- cubic Cr6 Ga1 Ge1 [Pm-3, cubic], no spin: DFT (r2SCAN) G 140 GPa, Young's modulus E 353 GPa
- monoclinic ordered ZrI1.5Cl0.5 [P21/m, monoclinic]: r2SCAN+rVV10 ΔE_f -1.25 eV per atom
- trigonal Bi1 O8 Rb1 W2 [P-3m1, trigonal]: hybrid DFT (HSE06) ΔE_f -1.98 eV per atom
- cubic Ac2 Cu1 Ga1 [Fm-3m, cubic]: DFT (PBEsol) V/N 27.5 Å3/atom
- delafossite PrCuO2: DFT (r2SCAN) ΔE_f -2.42 eV per atom
- monoclinic Fe1 Ir2 Na1 O8 [P2, monoclinic]: r2SCAN+U ΔE_f -1.10 eV per atom
- orthorhombic B1 F1 Mg2 N2 [Imm2, orthorhombic]: DFT (r2SCAN) magnetization M 0.00 Bohr magnetons per atom
- Ca2FeO4 [Pbca], double counting: following, kelvin: 600: PBEsol+DMFT at 600 K magnetic-ion contribution to the states at the poorer edge of that gap 0.0 %
- monoclinic H4 N1 P1 [P21/c, monoclinic]: r2SCAN+D4 magnetization M 0.00 Bohr magnetons per atom
- tetragonal Ba2 Cu3 Mn1 Sb4 [P-4m2, tetragonal]: DFT (PBE) ΔE_f -0.41 eV per atom
- LiBeCl3 [C2221]: DD-r2SCANH offset of the lowest direct gap above the band gap computed with DD-r²SCANH 0.09 eV
- orthorhombic lithium bismuthate (LiBiO3) [Pnna, orthorhombic]: DFT (r2SCAN) ΔE_f -1.33 eV per atom
- HgMn2Te2 [I4/mmm]: r2SCAN+rVV10 mass density 6.44 g/cm^3, E_coh 2.94 eV per atom
- NaLi2AlF6 [I41/acd]: DFT (r2SCAN) V/N 10.7 Å3/atom
- LiBaSb [P-6m2]: HSE06 with spin-orbit coupling difference between the direct and fundamental band gaps (HSE06+SOC) 0.11 eV, decrease in the HSE06 bandgap on including SOC 0.13 eV
- Fe3GeO6 [C2]: r2SCAN+U mass density 5.13 g/cm^3, decomposition energy ΔE_d (compound minus competing phases) 51 meV atom⁻¹, N(E_F) 0.10 per eV per atom